First-principles data

Task: estimate the TASK on r2SCAN geometries result for MgZnO₂ (Pmc2₁) with 6.25% W substitution for Zn (1.3×10²¹ cm⁻³) (ordered alloy, periodic array of neutral dopants, at the undoped r2SCAN lattice, site symmetry 1, no spin-orbit coupling) (remark: not checked against measurements; another form is close in energy, and other methods may prefer it).
Answer: theoretical mean energy of the second-lowest majority-spin W d level in the gap above the valence band edge 2.54 eV, theoretical bottom of the second-lowest majority-spin W d level in the gap (above the valence band edge) 2.53 eV, theoretical top of the second-lowest majority-spin W d level in the gap (above the valence band edge) 2.56 eV, filling of the second-lowest spin-majority W d state in the bandgap 100 % and share on W of the second-lowest majority-spin W d level in the gap 67 %